First-principles data

C14 Laves phase HfMn2
functional: PBE0
remark: in its own antiferromagnetic order
net magnetic moment: 0.00 μB per atom

cubic Laves phase yttrium dialuminide
functional: r2SCAN0
lattice constant a: 7.846 Å
measured: a = 7.86 Å (MgCu2 type (C15))

cobalt disulfide (CoS2) (space group #205)
functional: HSE06+D3
remark: near a switch in D3
isotropic shear modulus: 87.2 GPa
isotropic Young's modulus: 204 GPa
isotropic Poisson's ratio: 0.170

Ba3MgTa2O9 (space group P-3m1)
functional: r2SCANh
static dielectric constant: 26.9
measured: static permittivity = 25 (ceramic, at 10 GHz)